Calculated properties

ordered Na0.5Li0.5InSeS (space group P-3m1, No. 164) by r2SCAN+rVV10 => net magnetization 0.0 μ_B/atom
AuGe (space group Cmcm, No. 63) by r2SCAN meta-GGA => net magnetization 0.0 μ_B/atom
Bi3O3S (space group R-3, No. 148) by r2SCAN meta-GGA => net magnetization 0.0 μ_B/atom
Os2TiSi (space group Fm-3m, No. 225) by r2SCAN meta-GGA => net magnetization 0.0 μ_B/atom
Lu2SeS2 (space group Immm, No. 71) by r2SCAN+rVV10 => net magnetization 0.0 μ_B/atom
zircon-type ScVO4 (space group I41/amd) by r2SCAN+U => net magnetization 0.0 μ_B/atom
Cu2GaBSe4 (space group I-4, No. 82) by r2SCAN meta-GGA => net magnetization 0.0 μ_B/atom
RbLuF4 (space group Cmcm, No. 63) by r2SCAN meta-GGA => net magnetization 0.0 μ_B/atom
YCuTe2 (space group P3m1) by r2SCAN meta-GGA => net magnetization 0.0 μ_B/atom
SrB5C (space group P4mm, No. 99) by r2SCAN meta-GGA => net magnetization 0.0 μ_B/atom
Y4Te2Se3 (space group P-3m1, No. 164) by vdW-DF3-opt2 => net magnetization 0.0 μ_B/atom
Ni2Ir2Cu (space group C2/m) by r2SCAN+rVV10 (remark: the magnetic order is undecided) => net magnetization 0.3 μ_B/atom
LiMnFeSiN4 (space group I-4, No. 82) by r2SCAN meta-GGA (remark: the magnetic order is undecided) => net magnetization 0.2 μ_B/atom
Ag5Zn4Al (space group R-3m, No. 166) by r2SCAN meta-GGA => net magnetization 0.0 μ_B/atom
Zr3Mo3SiC5 (space group P6_3mc, No. 186) by r2SCAN meta-GGA => net magnetization 0.0 μ_B/atom
RhAsSe (space group Pmn21) by r2SCAN+rVV10 => net magnetization 0.0 μ_B/atom